Simulation summary

r2SCAN meta-GGA gives the (110) facet of IrCo4Al5 (P4/mmm) (t_film = 4.1 Å) a DOS near EF (about ±0.2 eV) of 0.965 states/eV per atom. BEEF-vdW gives the (100) facet of Fe2TlS2 (I4/mmm) (t_film = 7.3 Å) a DOS near EF (about ±0.2 eV) of 0.633 states/eV per atom. r2SCAN meta-GGA predicts that the (100) facet of Ta2VSi2 (P4/mbm) (t_film = 6.4 Å) has a DOS near EF (about ±0.2 eV) of 0.919 states/eV per atom. r2SCAN meta-GGA predicts that Ti3NbFe2 (P4/mmm) has a DOS near EF (about ±0.2 eV) of 0.536 states/eV per atom. r2SCAN+D3(BJ)-ATM gives the (001) facet of Sc5S2 (C2/c) (t_film = 9.3 Å) a DOS near EF (about ±0.2 eV) of 1.195 states/eV per atom. r2SCAN+D3(BJ) predicts that a sheet of Hf2TaS4Se2 (C2/m) (3 layers) has a DOS near EF (about ±0.2 eV) of 0.332 states/eV per atom. DFT (PBEsol) predicts that the (100) facet of MgZrRh (Pnma) (t_film = 11.1 Å) has a DOS near EF (about ±0.2 eV) of 0.644 states/eV per atom. HSE06 hybrid DFT gives the (100) facet of CaFeSn3 (I4mm) (t_film = 4.7 Å) a DOS near EF (about ±0.2 eV) of 0.421 states/eV per atom, a spin polarization around the Fermi energy of 37.83 % and a largest single-site spin moment (m_max) of 2.844 μB. r2SCAN+SOC predicts that the (001) facet of BaMgAg (Pnma) (t_film = 13.5 Å) has a DOS near EF (about ±0.2 eV) of 0.728 states/eV per atom. GAM predicts that a (100) surface slab of V3C (approximately 8 Å thick, with Nb on the outermost V sites) has a DOS near EF (about ±0.2 eV) of 0.783 states/eV per atom. HISS+SOC gives the (100) surface of HfPd2Cu (I4/mmm) (5.9 Å film) a DOS near EF (about ±0.2 eV) of 0.667 states/eV per atom. r2SCAN+SOC gives the (001) facet of rock salt yttrium monosulphide (t_film = 10.9 Å) a DOS near EF (about ±0.2 eV) of 0.491 states/eV per atom. DFT (PBEsol) predicts that the (100) facet of NpFe2Si2 (I4/mmm) (t_film = 7.8 Å) (remark: doubtful) has a DOS near EF (about ±0.2 eV) of 1.878 states/eV per atom and a spin polarization around the Fermi energy of 77.79 %. HISS predicts that an atomically thin sheet of HfTi2Te6 (P-31m) (2 ML) has a DOS near EF (about ±0.2 eV) of 0.207 states/eV per atom. HSE06 hybrid DFT predicts that the (100) surface of YMn2Si2 (I4/mmm) (7.7 Å film) has a DOS near EF (about ±0.2 eV) of 0.384 states/eV per atom, a spin polarization around the Fermi energy of 21.72 % and a largest single-site spin moment (m_max) of 3.787 μB. DFT (PBEsol) predicts that the (010) facet of IrPtGe2 (P21/m) (t_film = 7.4 Å) has a DOS near EF (about ±0.2 eV) of 0.521 states/eV per atom.